Calculated properties

## TiSi in Cmmm
PBE results
lowest zone-center optical phonon frequency (negative if imaginary): 117.2 cm⁻¹